Simulation summary

Within HSE06, a complex of the H interstitial and Sr at the Hf position in ordered Hf$_{0.5}$Zr$_{0.5}$O$_{2}$ (Pc) (polar orthorhombic phase, Hf and Zr in alternate (001) planes, charge 0, spin 1/2, about C1 symmetry, nucleus: Zr with 7 O at 2.02 to 2.31 Å, 2.1 Å from the atom with the most spin) (remark: this charge is never the stable one; the isotropic part lacks core polarization) is found to have a ⁹¹Zr dipolar hyperfine term T (A∥ = a$_{iso}$ + 2T) of 0.84 MHz.
Within HSE06, Tc at the Zr position in monoclinic zirconia (P2$_{1}$/c) (charge +2, spin 1/2, about C1 symmetry, nucleus: Zr with 7 O at 2.04 to 2.27 Å, 3.44 Å from the atom with the most spin) (remark: hardly checked against measurements for such a metal; the isotropic part lacks core polarization) is found to have a ⁹¹Zr dipolar hyperfine term T (A∥ = a$_{iso}$ + 2T) of -1.84 MHz.
A complex of a missing O atom and Zr at the Hf position in monoclinic hafnium oxide (P2$_{1}$/c) (charge +1, spin 1/2, on the O site with 3 Hf at a mean 2.08 Å, about C1 symmetry, nucleus: Zr with 6 O at 2.03 to 2.24 Å, part of the defect and with the most spin) was studied in PBEsol on HSE06 geometries (remark: the isotropic part lacks core polarization), where its ⁹¹Zr dipolar hyperfine term T (A∥ = a$_{iso}$ + 2T) equals -14.5 MHz.